Computed values

According to an index that was given by hand, AgInAl4Te8 in C2 (gap: HSE06, wavelength: 193, period: 100, width: 30, height: 150) (remark: with an index that was given by hand) has a wire-grid polarizer extinction ratio at 193 nm of 19.1 dB, a pass-axis transmittance of the wire grid at 193 nm of 29 %, a film refractive index at 193 nm of 1.55 and a film extinction coefficient at 193 nm of 2.10.
According to Meep, on r²SCAN, NaFe2Si2 in I4/mmm has a wire-grid polarizer extinction ratio at 193 nm of 15.4 dB and a pass-axis transmittance of the wire grid at 193 nm of 26 %.
According to Meep, on r²SCAN+U with the gap of HSE06, Sr2MgMoO6 in I4/m has a wire-grid polarizer extinction ratio at 193 nm of 8.5 dB and a pass-axis transmittance of the wire grid at 193 nm of 28 %.
According to Meep, on PBEsol, LaAuCd in P-62m (gap: HSE06, wavelength: 193, period: 100, width: 30, height: 150) has a wire-grid polarizer extinction ratio at 193 nm of 14.6 dB and a pass-axis transmittance of the wire grid at 193 nm of 27 %.